{"compound": "the reaction Hf(N(CH3)2)3(NH)* → Hf(N(CH3)2)3* + NH* on Hf/N-terminated HfN(100)", "method": "r²SCAN+rVV10//rev-vdW-DF2", "remark": "the same calculation in rev-vdW-DF2 missed its lab check", "activation barrier from the adsorbed reactant [eV]": 2.17}
{"compound": "reaction Al(iPr-amd)(CH3)2* → Al(iPr-amd)(CH3)* + CH3* on Al-terminated Ni2Al3(10-11)", "system": "iPr-amd: N,N'-diisopropylacetamidinate", "method": "optB88-vdW//rev-vdW-DF2", "remark": "the same calculation in rev-vdW-DF2 missed its lab check; the barrier may be too low, as DFT didn't follow the whole path; the barrier may be far too high, as the path may not begin at the reactant's lowest pose", "activation barrier from the adsorbed reactant [eV]": 0.73, "energy of the transition state relative to the gas-phase reactant [eV]": -1.16}